Simulation summary

diamond cubic silicon [Fd-3m], Te<sub>Si</sub>-Pt<sub>Si</sub> associate, ground-state structure at each charge state q | DD-r2SCAN | relaxation volume at charge +2, Fermi level at the top of the valence band: 11.5 Å³ | relaxation volume of the defect with charge +2, electron chemical potential at the CBM: 6.1 Å³ | biaxial strain coefficient of the formation energy ((001) plane, tensile strain positive) in charge state +2, Fermi energy at the valence-band maximum: -90 meV/% | minimum ∂E<sub>form</sub>/∂ε over orientations, uniaxial tension along [110] with lateral relaxation, charge state +2, Fermi level at E<sub>v</sub>: -102 meV/% | maximum strain derivative of the defect formation energy over orientations, uniaxial tension along [110], charge state +2, Fermi level at the VBM: 17 meV/%
rhombohedral lanthanum aluminate, Si<sub>Al</sub>-Hf<sub>Al</sub> associate, charge state +2, C1 symmetry | PBEsol at r2SCAN's lattice | mean separation of the defect's silicon atom from 6 neighbouring oxygen atoms: 1.811 Å
vitreous As<sub>2</sub>Se<sub>3</sub>, reaction As-As + H2 → As-H + H-As of one molecule with one As-As bond, averaged over 2 representative bonds | r2SCAN on r2SCAN+rVV10 geometries (remark: barely checked against measurements; a learned potential made the glass; probably about 0.2 eV too low, to judge by coupled cluster on molecules; many such bonds gave no path) | barrier height ΔE‡ relative to the infinitely separated molecule and glass: 1.97 eV | E<sub>act</sub> with respect to the molecule's most favorable state next to the bond: 1.76 eV
elementary step MoO<sub>2</sub>I<sub>2</sub>* + * → MoO<sub>2</sub>I* + I* on Mo(111) | harmonic transition-state theory on optB88-vdW//rev-vdW-DF2 (remark: the same calculation in rev-vdW-DF2 missed its lab check on barriers; a bond is so stretched that an adsorbate may be little more than its pieces; it probably has a faster way to split) | log10 of the forward rate constant in s⁻¹ at 200 °C: 6.6 | log10 of the forward rate constant in s⁻¹ at 300 °C: 7.6 | log10 of the forward rate constant in s⁻¹ at 400 °C: 8.3
added argon atom in amorphous WN, in one cell, at the highest saddle of the easiest endless path, with nearby atoms W 2.22, N 2.35, N 2.41, W 2.47, N 2.54 Å away, without zero-point energy | PBEsol on rescaled r2SCAN geometries (remark: not checked against measurements; a most stable site has a host atom moved to another place, and a lower one may have been missed; for H in metallic glasses such barriers are mostly above the measured ones; a learned potential made the glass) | E<sub>a</sub>,diff: 4.68 eV
scission of surface-bound Ti(CH<sub>2</sub>)(CH<sub>3</sub>) into surface-bound Ti(CH<sub>3</sub>) and CH<sub>2</sub> on the Si/Ti termination of Ti<sub>5</sub>Si<sub>3</sub>(0001) | optB88-vdW//rev-vdW-DF2 (remark: this method puts whole depositions too far uphill; the program warned about an electronic state) | ΔE of reaction with adsorbates at infinite separation: -0.27 eV
zincblende boron arsenide, Be<sub>B</sub>, net charge -1 e | r²SCAN (remark: such values missed their lab check, which had only other elements; one k-point can split like atoms by about 0.3 eV) | initial-state B 1s core-level binding-energy shift relative to the perfect crystal, averaged over 11 atoms 3.4 Å from the defect center: -0.44 eV
SiCl<sub>2</sub>OC(CH<sub>3</sub>)(CHC(CH<sub>3</sub>)(O)) surface species on Co/Si-terminated CoSi<sub>2</sub>(110) | RPBE//rev-vdW-DF2 (remark: the same calculation in rev-vdW-DF2 missed its lab check) | formation energy relative to CH<sub>4</sub>(g), H<sub>2</sub>O(g), SiH<sub>4</sub>(g), HCl(g) and H<sub>2</sub>(g): 4.26 eV
baddeleyite-type hafnium oxide, O<sub>i</sub>-H<sub>i</sub> associate, net spin moment: 1 μB for charge -2, 0 μB for charge -3, metastable defect configuration for charge -2 | HSE06 + one-dimensional multiphonon theory (remark: one charge is never the lowest (negative U); the pair isn't bound at some charges; the host also self-traps holes; from an extrapolated curve; other routes probably dominate; such values missed their lab check badly, and real capture can be far faster) | hole trapping cross-section at room temperature, direct multiphonon mechanism, trap charge -3 before capture: 3.7e-18 cm² | hole trapping cross-section at 150 K, direct multiphonon mechanism, trap charge -3 before capture: 2.1e-18 cm² | hole trapping cross-section at 450 K, direct multiphonon mechanism, trap charge -3 before capture: 1.1e-17 cm² | direct multiphonon hole capture coefficient at room temperature for the defect in charge state -3: 2.5e-11 cm³/s | E<sub>a</sub> of the hole-capture cross-section σ<sub>p</sub>(T) around 300 K (initial charge state q = -3): 0.05 eV
monoclinic IGZO (InGaZnO<sub>4</sub>) [P2/m], Li<sub>Zn</sub>-F<sub>O</sub> associate, ordered-cation model, O site with local environment In×3, Zn×1, mean 2.12 Å, N↑ − N↓ equivalent to 2 μB at q = +2 and 1 μB at q = +1 | HSE06 + one-dimensional multiphonon theory (remark: one charge would lose its carrier to a band; from an extrapolated curve; such values missed their lab check badly, and real capture can be far faster) | hole trapping cross-section at room temperature, direct multiphonon mechanism, trap charge +1 before capture: 3.8e-23 cm² | hole trapping cross-section at 450 K, direct multiphonon mechanism, trap charge +1 before capture: 2.8e-21 cm² | direct multiphonon hole capture coefficient at room temperature for the defect in charge state +1: 3.1e-16 cm³/s | E<sub>a</sub> of the hole-capture cross-section σ<sub>p</sub>(T) around 300 K (initial charge state q = +1): 0.32 eV
otherwise clean GaAs(110), reaction Al(CH3)2* → AlCH3* + CH3* (decomposition of an adsorbed fragment; the group's CH3 moves to a surface Ga atom that is bonded to its site, and its Al atom bonds to a surface As atom that is two bonds from its site) at two bonded surface atoms (Ga-CH3 and As-Al(CH3)2), 1.35 nm² cell | rev-vdW-DF2//r2SCAN+rVV10 (remark: not checked against measurements; the initial surface has a lower form; the surface rearranged as it relaxed) | reaction energy, E(products) − E(reactants): 0.28 eV | reaction energy to the product, at the best site found: 0.23 eV
C interface diffusion at the Cu(111) ∥ α-quartz SiO<sub>2</sub>(0001) CSL interface (O-terminated), commensurate 4:1 interface supercell, rotated 0°, SiO<sub>2</sub> strained 2.8%/2.8% | GGA-PBEsol (remark: the same calculation in r2SCAN missed its lab check; an idealized interface) | sum of migration energy along [-101] and any defect formation energy: 1.01 eV | sum of migration energy along [1-21] and any defect formation energy: 1.01 eV | activation energy in the easiest direction minus the bulk value: -0.19 eV | minimum Q<sub>gb</sub> plus segregation energy, relative to lattice diffusion: -1.13 eV